Mg(NH₃)(H₅BN)₂ (P2₁/c), (001) face, outermost layer N (out of NH), subsurface half a plane of H, H (out of NH) and HB, from the bulk band edges
functional: r2SCAN+rVV10
VBM depth below vacuum: 7.22 eV

ZnS (P3m1), Zn-site Pm, site 1b at 1/3 2/3 0.38
functional: r2SCAN with HSE06 band edges
remark: further charges may be stable
number of unpaired spins in the +1 charge state (4f electrons not counted): 0.00
number of unpaired spins in the 0 charge state (4f electrons not counted): 1

diamond-cubic C, Mg interstitial migration, charge state +2
functional: HSE06 hybrid DFT
ΔE_m for three-dimensional migration: 2.12 eV

Ba₂Pt (R3̄m), (101̄10) face, outermost layer Ba, subsurface Pt
functional: r2SCAN+rVV10
E_vac − E_F: 2.37 eV